Calculated properties

We ran r2SCAN+rVV10 on initially clean Au(111) after adsorption of 3.4 Cl atoms per nm² (0.87 nm² cell) (remark: from a provisional projection) and found that its mean ICOHP of the intact back bonds to Au before the modification (surface Au bonded to 1 Cl of the added atoms) is -0.68 eV and its mean ICOHP of the intact back bonds to Au after the modification (surface Au bonded to 1 Cl of the added atoms) is -0.66 eV.